Calculated properties

ordered In0.5Al1.5O3 (Pna2_1) by mBJ => calculated offset of the smallest direct gap above Eg from the modified Becke–Johnson (mBJ) potential 0.00 eV